First-principles data

Cd2Zn3Se2Te3 (space group R3m) by DFT-PBEsol → volume 28.0 Å^3/atom